Calculations on Sc₃Ir₃Rh₃AlGa₂ (Imm2, no. 44) with MACE-MPA-0 (machine-learned potential) yield a formation energy from the elements of -0.93 eV per atom. With PBEsol, we obtain for Ti₃AuN (Pm3̄m, no. 221) a DOS within ~0.2 eV of EF of 0.993 states/eV per atom, a near-EF spin polarization of 19.97 %, a Hill-averaged shear modulus GH of 76.85 GPa, a Young's modulus E in the Hill approximation of 204.2 GPa, a single-crystal elastic constant C11 of 331.9 GPa and a single-crystal elastic constant C12 of 131.7 GPa. With SG4, we obtain for Ba₂TaNbO₇ (Cm, no. 8) a hole effective mass (harmonic mean over directions) of 2.708 m_e. With r2SCAN, we obtain for In5N4P (R3m) (-2.25% uniaxial strain along [0001]) a lattice parameter along the a axis of 3.657 Å, a lattice parameter c of 44.45 Å, a density of 6.397 g/cm3, an avg. NN distance rNN of 2.183 Å, a minimum distance from N to its nearest neighbors of 2.133 Å and a maximum first-shell N–neighbour separation r_max of 2.205 Å. Calculations on Y₆O (P3̄1m, no. 162) (constrained to the Sc₆O lattice) with HSE12 yield a DOS within ~0.2 eV of EF of 0.868 states/eV per atom. Calculations on IrRuCu2Al4 (P3m1) with r2SCAN+SOC yield an average volume per atom of 14.4 Å³ per atom. With PBEsol+DMFT, we obtain for CrNi₂Pd (P4/mmm, no. 123) a largest paramagnetic-state d-shell local moment at long times of 3.398 Bohr magnetons and a max. instantaneous d moment of 3.686 Bohr magnetons. Calculations on ScZrRuPt (F4̄3m, no. 216) (biaxial ε∥ = -1%, (001) plane) with BLYP yield a DOS within ~0.2 eV of EF of 0.762 states/eV per atom, an average Fermi velocity of 4.300 10⁵ m/s, a strain energy per atom of -0.610 meV/atom and an average in-plane normal stress (+ tensile, − compressive) of 0.001 GPa.